As measured, Fe3C (Pnma) has a magnetic anisotropy constant of 0.45 MJ/m³ (298 K). Calculations on cementite (Fe3C) [Pnma] with r²SCAN + spin-orbit coupling yield a MCA constant of 0.27 MJ/m³, a magnetocrystalline anisotropy energy of 0.022 meV per magnetic atom, a μ₀H_a of 0.32 T, a κ (magnetic hardness) of 0.28 and a theoretical limit of the magnetic energy product (BH)_max of 460 kJ/m³.

Calculations on orthorhombic intermetallic MnRu4Al3 [Pmmm] with r²SCAN + spin-orbit coupling yield a MCA constant of 0.31 MJ/m³, a magnetocrystalline anisotropy energy of 0.20 meV per magnetic atom, a μ₀H_a of 2.6 T, a κ (magnetic hardness) of 2.07 and a theoretical limit of the magnetic energy product (BH)_max of 18 kJ/m³.